Relaxed structures from a DFT study of these cases:
- an As vacancy with added H near the interface of Al2O3 on Ga-terminated GaAs(001)
- an As vacancy near the interface of Al2O3 on Ga-terminated GaAs(001)

They can include metastable forms and reference structures, such as a clean host or a free molecule. Learned potentials proposed many of the starting structures, and made any amorphous part.

A periodic cell (Al56As47Ga56H2O95, charge -1), relaxed in r2SCAN:
256
Lattice="11.3358 0 0 0 11.3358 0 -0.0466 0.1965 31.2178" pbc="T T T"
Ga 8.632 8.727 0.166
Ga 2.588 8.849 0.207
Ga 8.155 2.776 0.308
Ga 0.106 11.293 0.29
Ga 5.251 0.518 0.427
Ga 5.674 5.476 0.404
Ga 2.929 3.046 0.825
As 9.793 4.346 1.401
As 1.254 7.197 1.471
As 6.993 7.297 1.452
As 4.072 10.127 1.667
As 9.869 10.101 1.728
As 1.329 1.505 1.766
As 6.919 1.48 1.876
As 4.335 4.442 2.092
Ga 8.405 5.795 2.919
Ga 11.191 3.017 3.005
Ga 11.265 8.577 3.049
Ga 5.562 8.663 2.987
Ga 2.645 5.89 3.086
Ga 2.723 0.13 3.207
Ga 8.41 0.074 3.198
Ga 5.687 2.954 3.403
As 9.798 7.176 4.437
As 9.803 1.61 4.495
As 1.268 4.398 4.475
As 4.117 7.295 4.463
As 1.283 10.022 4.529
As 6.941 10.002 4.523
As 4.135 1.53 4.627
As 7.103 4.481 4.582
Ga 11.201 0.143 5.914
Ga 11.198 5.796 5.926
Ga 5.536 5.851 5.906
Ga 8.377 8.581 5.909
Ga 5.552 0.099 6.006
Ga 2.676 2.985 5.958
Ga 8.438 3.003 5.996
Ga 2.72 8.656 5.962
As 4.12 4.417 7.318
As 1.28 7.226 7.34
As 9.772 10.046 7.301
As 1.265 1.545 7.36
As 6.973 1.571 7.354
As 9.822 4.407 7.41
As 6.94 7.229 7.362
As 4.114 10.041 7.407
Ga 2.669 0.122 8.81
Ga 8.377 0.124 8.76
Ga 11.195 2.947 8.818
Ga 5.519 2.987 8.767
Ga 2.704 5.814 8.766
Ga 8.353 5.816 8.8
Ga 5.531 8.628 8.829
Ga 11.181 8.65 8.764
As 4.109 1.547 10.168
As 9.765 1.515 10.212
As 1.285 4.392 10.163
As 6.931 4.401 10.192
As 4.087 7.215 10.223
As 9.757 7.261 10.203
As 1.216 10.053 10.223
As 6.966 10.071 10.185
Ga 5.537 0.136 11.608
Ga 2.659 2.942 11.574
Ga 8.305 2.927 11.603
Ga 11.184 5.803 11.575
Ga 2.633 8.627 11.645
Ga 11.138 0.113 11.719
Ga 5.536 5.825 11.657
Ga 8.354 8.688 11.673
As 9.785 4.342 12.938
As 1.255 1.58 13.05
As 4.099 4.311 12.957
As 4.092 10.054 12.962
As 6.909 1.555 13.059
As 1.208 7.169 13.071
As 6.903 7.316 13.067
As 9.672 10.109 13.202
Ga 8.376 5.787 14.28
Ga 2.815 0.239 14.406
Ga 2.671 5.637 14.375
Ga 5.364 2.86 14.491
Ga 11.179 3.017 14.487
Ga 11.163 8.658 14.522
Ga 5.47 8.76 14.581
Ga 8.199 0.217 14.731
As 6.868 4.448 15.601
As 4.057 7.066 15.701
As 1.462 10.031 15.724
As 9.807 6.963 15.86
As 9.767 1.708 15.97
As 1.405 4.238 15.951
Ga 6.348 10.555 16.021
As 4.244 1.337 16.073
Ga 0.037 0.181 16.975
Ga 5.543 5.79 17.129
Ga 8.149 3.219 17.177
Ga 2.662 8.342 17.155
Ga 0.272 5.935 17.297
Ga 2.447 2.584 17.569
O 0.991 7.641 17.83
O 6.272 10.291 17.771
Ga 8.625 6.564 17.932
O 6.978 2.204 18.075
O 6.754 6.939 18.101
O 1.223 1.19 18.174
O 8.878 4.628 18.336
H 4.872 4.873 18.26
O 10.91 10.415 18.403
O 3.898 8.521 18.519
Al 0.07 8.762 18.909
O 2.776 3.756 19.035
O 0.074 5.079 18.963
O 9.754 7.643 19.012
Al 5.767 10.708 19.298
O 1.637 9.812 19.543
Al 0.881 11.413 19.564
Al 10.044 4.005 19.669
Al 6.207 7.559 19.708
Al 7.098 2.237 19.775
Al 3.269 9.398 19.846
O 8.931 2.416 20.121
Al 4.369 3.856 20.076
Al 1.443 4.721 20.138
O 4.171 10.923 20.098
O 6.833 0.462 20.228
O 6.395 3.885 20.247
O 0.252 3.121 20.416
O 1.908 6.717 20.353
O 6.246 9.265 20.367
O 5.138 6.393 20.515
O 7.677 6.888 20.5
O 4.537 2.233 20.619
Al 9.232 7.711 20.714
O 11.177 8.562 20.758
O 10.809 11.417 20.754
Al 7.397 5.186 20.931
O 1.911 0.899 20.966
O 9.186 4.846 21.017
Al 3.508 6.688 21.082
Al 3.678 0.906 21.212
O 3.169 4.744 21.207
Al 9.678 1.338 21.261
O 3.763 8.522 21.281
O 8.807 9.349 21.273
Al 7.439 10.479 21.302
Al 0.624 7.074 21.534
Al 0.962 2.191 21.726
Al 10.438 9.948 21.666
O 0.464 5.271 21.753
O 8.55 0.364 22.186
O 9.996 7.04 22.238
Al 5.058 9.101 22.385
Al 10.13 5.183 22.513
O 10.748 1.859 22.621
O 6.917 5.217 22.635
O 6.447 10.264 22.816
O 2.015 2.976 22.888
O 3.508 6.555 22.948
O 4.066 0.578 23.006
Al 2.913 4.585 23.038
O 6.129 7.803 23.016
O 6.714 2.086 23.198
Al 5.431 6.119 23.235
O 1.067 7.69 23.151
O 9.079 3.824 23.436
O 4.642 4.403 23.441
O 10.822 9.874 23.361
Al 7.291 3.75 23.551
O 3.792 9.288 23.698
Al 7.71 0.401 23.769
Al 10.697 7.519 23.931
Al 2.662 7.844 23.937
Al 5.263 1.49 24.001
Al 9.912 2.419 24.062
Al 7.235 8.82 24.071
O 1.601 0.746 24.246
O 10.734 5.745 24.156
Al 3.096 10.876 24.295
O 8.301 10.195 24.495
Al 0.448 10.774 24.517
Al 1.616 2.703 24.645
O 2.136 4.532 24.736
O 8.827 7.811 24.689
O 8.775 1.4 24.889
O 5.277 6.251 24.996
O 1.791 9.715 25.017
O 6.412 0.506 25.128
O 11.201 3.04 25.052
O 4.487 2.562 25.159
O 6.746 4.106 25.177
Al 4.944 4.384 25.215
Al 10.884 4.736 25.529
Al 9.543 9.426 25.487
O 2.349 7.178 25.639
O 11.04 8.201 25.612
O 6.157 8.943 25.559
O 4.019 11.397 25.748
O 10.648 10.834 25.861
Al 5.845 7.312 26.239
Al 1.351 8.515 26.264
Al 5.638 10.518 26.271
Al 7.757 1.182 26.427
O 2.033 2.298 26.392
O 9.361 5.099 26.393
Al 2.312 5.454 26.384
Al 3.704 1.712 26.455
Al 8.948 7.126 26.513
O 3.928 4.708 26.615
Al 7.551 4.571 26.704
O 7.326 6.503 26.73
O 0.582 5.147 26.882
O 7.907 2.796 27.082
O 8.884 8.945 27.071
O 4.685 7.253 27.554
Al 10.527 11.13 27.592
O 6.648 11.492 27.556
O 4.78 9.866 27.748
O 9.032 0.681 27.834
Al 0.847 2.343 27.758
O 2.085 9.081 27.777
O 6.111 4.558 27.851
O 9.89 6.933 28.024
O 0.686 0.605 28.059
O 4.372 1.696 28.068
O 10.637 3.142 28.055
Al 10.323 5.177 28.164
Al 4.518 5.54 28.161
Al 3.746 8.539 28.347
O 2.709 5.673 28.404
Al 8.977 2.677 28.488
O 11 9.73 28.527
Al 4.843 11.341 28.68
Al 9.641 8.585 28.769
O 8.617 4.52 28.871
Al 1.436 10.414 28.918
O 1.914 2.959 29.033
O 3.044 11.367 29.244
Al 7.681 11.465 29.198
Al 3.18 1.8 29.42
Al 6.902 4.846 29.371
Al 1.732 4.761 29.526
O 0.053 5.362 29.627
O 8.393 9.846 29.694
O 5.413 5.845 29.786
O 8.237 1.86 29.913
O 3.53 8.488 30.035
O 5.99 11.468 30.024
H 10.711 0.933 30.35
O 9.771 7.765 30.482
O 1.198 10.201 30.696
O 3.995 2.064 30.942
O 6.89 4.282 31.019
O 2.26 4.65 31.126
Ga 10.84 6.315 31.167

A periodic cell (Al56As47Ga56H2O95, charge +2, net moment 1 μB), relaxed in r2SCAN:
256
Lattice="11.3358 0 0 0 11.3358 0 -0.0466 0.1965 31.2178" pbc="T T T"
Ga 8.638 8.719 0.177
Ga 2.583 8.837 0.242
Ga 8.18 2.75 0.276
Ga 0.108 11.286 0.306
Ga 5.276 0.502 0.436
Ga 5.701 5.438 0.385
Ga 2.951 3.029 0.845
As 9.804 4.326 1.407
As 7 7.281 1.442
As 1.258 7.175 1.485
As 4.091 10.119 1.681
As 9.878 10.093 1.743
As 1.347 1.492 1.78
As 6.947 1.48 1.872
As 4.363 4.439 2.092
Ga 8.423 5.794 2.899
Ga 11.219 3.019 2.996
Ga 11.286 8.573 3.044
Ga 5.587 8.656 2.976
Ga 2.672 5.89 3.074
Ga 2.752 0.13 3.208
Ga 8.435 0.082 3.195
Ga 5.721 2.958 3.389
As 9.818 7.179 4.434
As 9.832 1.617 4.496
As 1.297 4.403 4.473
As 4.144 7.299 4.462
As 1.308 10.023 4.527
As 6.966 10.006 4.523
As 4.165 1.542 4.622
As 7.13 4.489 4.575
Ga 11.24 0.157 5.895
Ga 2.712 3.001 5.941
Ga 11.232 5.811 5.906
Ga 5.572 5.867 5.882
Ga 8.419 8.599 5.894
Ga 2.755 8.669 5.944
Ga 5.587 0.115 5.983
Ga 8.477 3.025 5.975
As 7.016 1.587 7.334
As 4.159 4.441 7.305
As 1.315 7.247 7.331
As 6.973 7.253 7.349
As 9.824 10.064 7.3
As 1.297 1.566 7.351
As 9.854 4.433 7.402
As 4.135 10.075 7.395
Ga 8.438 0.162 8.729
Ga 5.566 3.006 8.719
Ga 2.746 5.84 8.737
Ga 2.699 0.155 8.796
Ga 11.237 2.975 8.79
Ga 8.406 5.865 8.773
Ga 5.572 8.672 8.781
Ga 11.241 8.676 8.755
As 4.15 1.588 10.143
As 1.323 4.426 10.138
As 6.984 4.423 10.146
As 7.019 10.105 10.148
As 9.816 1.547 10.209
As 4.117 7.287 10.188
As 9.806 7.308 10.2
As 1.248 10.1 10.254
Ga 5.628 0.204 11.531
Ga 2.696 2.972 11.536
Ga 5.572 5.854 11.532
Ga 11.253 5.854 11.543
Ga 8.386 2.988 11.569
Ga 2.67 8.666 11.649
Ga 8.437 8.789 11.639
Ga 11.159 0.157 11.752
As 9.883 4.381 12.912
As 4.068 4.471 12.86
As 6.912 1.66 13.001
As 7.051 7.268 12.954
As 4.186 10.168 12.966
As 1.349 1.587 13.051
As 1.209 7.254 13.08
As 9.641 10.191 13.29
Ga 5.292 8.397 14.142
Ga 5.393 3.082 14.314
Ga 8.529 5.819 14.293
Ga 11.29 3.056 14.434
Ga 2.674 5.742 14.372
Ga 2.873 0.256 14.482
Ga 11.176 8.716 14.58
Ga 8.136 0.397 14.758
As 6.945 4.508 15.51
As 4.087 7.138 15.765
As 1.538 10.043 15.794
As 9.884 1.739 15.923
As 1.433 4.314 15.941
As 9.819 7.04 15.945
As 4.144 1.763 15.954
Ga 6.357 0.676 16.64
Ga 0.102 0.2 17.02
Ga 8.291 3.277 17.026
Ga 5.574 5.736 17.072
Ga 0.258 5.936 17.341
Ga 2.73 8.42 17.332
Ga 2.383 2.692 17.65
O 5.438 10.848 17.63
O 7.135 2.037 17.841
H 4.775 4.687 17.901
Ga 8.524 6.602 17.989
O 1.055 7.584 17.956
O 6.65 6.898 18.105
O 1.255 1.225 18.22
O 8.833 4.617 18.259
O 10.943 10.391 18.381
O 4.055 8.388 18.668
O 0.069 4.887 18.891
Al 0.107 8.778 18.955
O 2.733 3.824 19.098
O 9.68 7.537 19.125
Al 5.547 10.693 19.307
O 1.771 9.79 19.41
Al 7.176 2.164 19.619
Al 9.94 4.007 19.638
Al 0.972 11.373 19.607
Al 5.891 7.638 19.671
O 6.521 9.345 19.887
O 8.978 2.378 19.992
O 6.724 0.507 20.086
O 6.443 3.72 20.078
Al 3.226 9.038 20.096
Al 4.361 3.959 20.152
Al 1.311 4.465 20.198
O 4.941 5.768 20.297
O 4.129 10.674 20.439
O 7.366 6.889 20.537
O 0.203 3.065 20.578
O 4.331 2.311 20.71
O 2.267 7.509 20.69
O 10.828 11.403 20.712
Al 8.975 7.636 20.772
O 11.227 8.645 20.755
O 9.054 4.904 20.923
Al 7.19 5.144 20.86
O 1.912 0.815 21.026
O 4.619 8.149 21.095
Al 7.418 10.469 21.1
Al 9.7 1.33 21.217
Al 3.621 6.527 21.216
O 8.778 9.332 21.218
Al 3.684 0.858 21.316
O 2.842 4.816 21.332
O 0.345 5.526 21.434
Al 0.718 7.264 21.515
Al 10.371 9.95 21.656
Al 0.938 2.042 21.84
O 8.519 0.342 22.051
O 9.814 7.089 22.289
Al 10.061 5.252 22.396
Al 5.191 9.037 22.527
O 6.766 5.115 22.581
O 6.423 10.314 22.618
O 10.71 1.736 22.658
O 1.947 2.913 22.964
O 3.617 6.607 23.035
O 4.037 0.609 23.097
O 6.686 2.036 23.19
Al 2.838 4.494 23.159
O 1.033 7.634 23.206
O 6.224 7.739 23.201
O 9.054 3.772 23.312
O 10.814 9.853 23.336
Al 5.427 6.066 23.42
Al 7.274 3.688 23.514
O 3.713 9.284 23.509
O 4.549 4.374 23.569
Al 7.674 0.252 23.664
Al 10.663 7.441 23.94
Al 9.845 2.375 24.044
O 10.751 5.652 24.043
Al 2.625 7.846 23.983
Al 5.287 1.443 24.06
O 1.568 0.688 24.264
Al 7.342 8.591 24.273
Al 3.086 10.864 24.292
O 8.314 10.052 24.432
Al 0.439 10.699 24.512
Al 1.528 2.622 24.708
O 8.739 1.28 24.812
O 1.999 4.496 24.786
O 8.847 7.673 24.796
O 1.817 9.633 24.989
O 6.413 0.37 25.087
O 11.122 2.975 25.07
O 6.794 4.098 25.15
O 5.31 6.177 25.152
O 4.583 2.495 25.276
Al 4.983 4.302 25.335
Al 10.906 4.707 25.48
Al 9.568 9.367 25.526
O 11.053 8.156 25.606
O 2.35 7.141 25.668
O 6.172 8.867 25.653
O 4.002 11.323 25.773
O 10.662 10.771 25.877
O 9.378 5.099 26.35
Al 1.35 8.476 26.294
Al 5.637 10.465 26.312
Al 7.76 1.105 26.373
O 2.019 2.233 26.416
Al 2.269 5.423 26.431
Al 5.859 7.255 26.385
Al 3.695 1.642 26.494
O 3.853 4.635 26.642
Al 8.968 7.048 26.588
Al 7.587 4.518 26.717
O 0.539 5.13 26.887
O 7.344 6.461 26.862
O 7.927 2.727 27.012
O 8.899 8.896 27.099
O 6.66 11.447 27.54
O 4.646 7.193 27.628
Al 10.535 11.083 27.609
O 9.042 0.64 27.823
Al 0.844 2.291 27.8
O 6.065 4.477 27.799
O 2.083 9.052 27.799
O 4.779 9.815 27.791
O 0.689 0.557 28.091
O 4.353 1.628 28.108
O 10.639 3.103 28.061
O 9.925 6.887 28.072
Al 10.347 5.122 28.15
Al 4.459 5.465 28.179
Al 8.975 2.61 28.439
O 2.656 5.632 28.427
Al 3.728 8.498 28.394
O 11.007 9.688 28.551
Al 4.814 11.282 28.729
O 8.572 4.465 28.764
Al 9.653 8.545 28.8
Al 1.428 10.372 28.955
O 1.908 2.914 29.073
Al 7.679 11.429 29.185
Al 6.87 4.774 29.32
O 3.034 11.316 29.307
Al 3.173 1.754 29.463
Al 1.711 4.712 29.569
O 0.028 5.292 29.656
O 8.401 9.819 29.706
O 5.376 5.739 29.776
O 8.236 1.834 29.89
O 5.999 11.433 30.034
O 3.518 8.457 30.081
H 10.715 0.939 30.376
O 9.781 7.746 30.515
O 1.18 10.171 30.735
O 4.011 2.043 30.969
O 6.94 4.277 30.995
O 2.252 4.631 31.166
Ga 10.838 6.287 31.172

A periodic cell (Al56As47Ga56H2O95, net moment 1 μB), relaxed in r2SCAN:
256
Lattice="11.3358 0 0 0 11.3358 0 -0.0466 0.1965 31.2178" pbc="T T T"
Ga 8.632 8.729 0.172
Ga 2.588 8.849 0.214
Ga 8.157 2.777 0.308
Ga 0.106 11.294 0.294
Ga 5.255 0.519 0.432
Ga 5.676 5.479 0.406
Ga 2.934 3.048 0.834
As 9.794 4.348 1.405
As 1.255 7.198 1.476
As 6.994 7.302 1.454
As 4.076 10.13 1.672
As 9.871 10.106 1.732
As 1.331 1.508 1.769
As 6.924 1.484 1.879
As 4.34 4.449 2.096
Ga 8.412 5.804 2.913
Ga 11.2 3.026 3.001
Ga 11.272 8.584 3.046
Ga 5.57 8.672 2.985
Ga 2.652 5.899 3.083
Ga 2.731 0.139 3.205
Ga 8.418 0.084 3.196
Ga 5.697 2.964 3.399
As 9.807 7.186 4.435
As 9.812 1.62 4.493
As 1.278 4.407 4.474
As 4.127 7.306 4.461
As 1.292 10.031 4.526
As 6.951 10.013 4.525
As 4.144 1.543 4.623
As 7.113 4.493 4.578
Ga 11.217 0.158 5.902
Ga 2.692 3 5.947
Ga 11.212 5.811 5.916
Ga 5.55 5.867 5.892
Ga 8.394 8.595 5.9
Ga 5.564 0.117 5.996
Ga 8.453 3.02 5.984
Ga 2.734 8.671 5.95
As 1.28 1.561 7.35
As 6.987 1.592 7.345
As 4.137 4.437 7.308
As 1.298 7.242 7.332
As 9.795 10.06 7.296
As 9.837 4.423 7.401
As 6.956 7.244 7.353
As 4.124 10.062 7.399
Ga 8.399 0.146 8.733
Ga 5.54 3.014 8.748
Ga 2.724 5.832 8.748
Ga 2.683 0.144 8.796
Ga 11.218 2.968 8.797
Ga 8.376 5.839 8.781
Ga 5.549 8.651 8.803
Ga 11.209 8.668 8.752
As 4.121 1.581 10.148
As 1.306 4.414 10.148
As 9.789 1.533 10.19
As 6.955 4.43 10.181
As 4.11 7.242 10.205
As 9.789 7.274 10.189
As 1.241 10.073 10.227
As 6.989 10.092 10.159
Ga 5.567 0.176 11.55
Ga 2.676 2.972 11.557
Ga 8.356 2.966 11.568
Ga 11.219 5.823 11.563
Ga 5.554 5.857 11.629
Ga 2.658 8.63 11.635
Ga 8.388 8.711 11.626
Ga 11.154 0.14 11.701
As 4.109 4.365 12.932
As 9.826 4.362 12.93
As 4.114 10.12 12.926
As 1.269 1.606 13.032
As 6.921 1.607 12.999
As 6.965 7.336 13.038
As 1.226 7.196 13.073
As 9.696 10.105 13.186
Ga 8.432 5.807 14.273
Ga 2.803 0.256 14.38
Ga 5.404 2.939 14.427
Ga 2.712 5.696 14.375
Ga 11.195 3.018 14.486
Ga 11.185 8.668 14.543
Ga 5.512 8.794 14.456
Ga 8.212 0.241 14.603
As 6.911 4.476 15.571
As 4.125 7.156 15.684
As 1.493 10.046 15.733
As 9.845 6.969 15.872
As 4.234 1.434 15.984
As 9.76 1.679 15.96
As 1.442 4.249 15.95
Ga 6.163 10.96 16.003
Ga 0.051 0.172 16.985
Ga 5.573 5.812 17.086
Ga 8.165 3.232 17.157
Ga 2.693 8.358 17.181
Ga 0.301 5.934 17.314
Ga 2.428 2.611 17.617
O 6.064 10.38 17.66
O 1.02 7.642 17.832
Ga 8.645 6.558 17.94
O 6.998 2.188 18.027
H 4.846 4.896 18.14
O 6.781 6.938 18.076
O 1.234 1.19 18.185
O 8.904 4.614 18.319
O 10.934 10.401 18.404
O 3.914 8.499 18.555
Al 0.094 8.751 18.932
O 0.094 5.069 18.966
O 9.769 7.623 19.027
O 2.814 3.764 19.059
Al 5.747 10.695 19.268
O 1.656 9.799 19.554
Al 0.888 11.399 19.585
Al 7.122 2.214 19.733
Al 10.059 3.991 19.673
Al 6.195 7.535 19.682
Al 3.286 9.384 19.881
O 8.944 2.397 20.096
Al 4.373 3.841 20.147
O 4.177 10.912 20.124
O 6.838 0.448 20.173
O 6.385 3.853 20.215
Al 1.444 4.723 20.174
O 6.318 9.255 20.226
O 0.271 3.117 20.419
O 1.911 6.722 20.38
O 5.112 6.347 20.459
O 7.66 6.857 20.491
O 4.506 2.228 20.704
Al 9.211 7.69 20.722
O 11.185 8.557 20.772
O 10.797 11.398 20.753
Al 7.382 5.157 20.926
O 1.899 0.878 20.983
O 9.176 4.825 21.011
Al 3.513 6.675 21.101
O 3.15 4.735 21.243
Al 3.666 0.876 21.254
Al 9.66 1.313 21.258
O 3.81 8.511 21.309
O 8.799 9.327 21.279
Al 7.416 10.445 21.264
Al 0.613 7.069 21.552
Al 0.951 2.176 21.741
Al 10.425 9.932 21.677
O 0.446 5.266 21.753
O 8.516 0.345 22.165
O 9.981 7.026 22.243
Al 10.112 5.168 22.517
Al 5.012 9.08 22.5
O 10.725 1.848 22.613
O 6.884 5.184 22.623
O 6.411 10.234 22.775
O 1.997 2.958 22.908
O 4.039 0.534 23.043
O 3.508 6.546 22.968
O 6.115 7.773 23.039
Al 2.897 4.562 23.07
O 6.689 2.061 23.206
O 1.052 7.67 23.174
Al 5.419 6.09 23.274
O 9.057 3.808 23.428
O 10.811 9.864 23.369
O 4.624 4.386 23.47
Al 7.269 3.724 23.555
Al 7.691 0.38 23.758
O 3.749 9.255 23.768
Al 10.677 7.499 23.946
Al 5.244 1.459 24.02
Al 2.636 7.8 23.976
Al 9.892 2.406 24.062
Al 7.241 8.776 24.085
O 10.717 5.725 24.158
O 1.573 0.736 24.267
Al 3.058 10.86 24.347
O 8.286 10.168 24.473
Al 0.418 10.765 24.537
Al 1.593 2.684 24.665
O 8.809 7.787 24.695
O 2.11 4.52 24.755
O 8.756 1.379 24.879
O 5.265 6.23 25.027
O 6.398 0.471 25.124
O 11.178 3.025 25.056
O 1.751 9.717 25.066
O 4.484 2.542 25.179
O 6.74 4.095 25.181
Al 4.938 4.359 25.245
Al 10.874 4.722 25.537
Al 9.518 9.413 25.498
O 11.013 8.181 25.627
O 6.149 8.924 25.565
O 2.32 7.16 25.669
O 4.003 11.386 25.778
O 10.609 10.826 25.87
Al 5.838 7.299 26.264
Al 1.321 8.501 26.298
Al 5.629 10.499 26.285
Al 7.747 1.167 26.427
O 2.02 2.288 26.408
O 9.352 5.093 26.397
Al 2.294 5.435 26.413
Al 3.693 1.705 26.478
Al 8.943 7.106 26.527
O 3.908 4.682 26.632
Al 7.546 4.558 26.712
O 7.319 6.489 26.748
O 0.564 5.131 26.897
O 7.901 2.782 27.079
O 8.862 8.927 27.079
O 4.67 7.236 27.568
Al 10.514 11.12 27.602
O 6.639 11.481 27.557
O 9.021 0.673 27.843
Al 0.837 2.329 27.778
O 2.077 9.061 27.803
O 4.777 9.848 27.763
O 6.097 4.54 27.853
O 9.884 6.921 28.038
O 0.676 0.59 28.067
O 4.366 1.688 28.087
O 10.627 3.129 28.065
Al 10.317 5.164 28.174
Al 4.503 5.523 28.172
O 2.693 5.66 28.414
Al 3.74 8.524 28.366
Al 8.967 2.663 28.489
O 10.991 9.715 28.526
Al 4.833 11.328 28.69
Al 9.629 8.574 28.776
O 8.604 4.508 28.867
Al 1.428 10.404 28.927
O 1.904 2.946 29.054
Al 7.673 11.458 29.204
O 3.036 11.356 29.256
Al 3.175 1.79 29.437
Al 6.892 4.833 29.372
Al 1.72 4.749 29.542
O 0.043 5.35 29.64
O 8.389 9.841 29.701
O 5.403 5.83 29.79
O 8.229 1.856 29.92
O 5.985 11.461 30.03
O 3.539 8.477 30.056
H 10.711 0.936 30.355
O 9.768 7.763 30.492
O 1.19 10.193 30.705
O 3.995 2.062 30.955
O 6.894 4.286 31.027
O 2.255 4.651 31.141
Ga 10.836 6.315 31.173
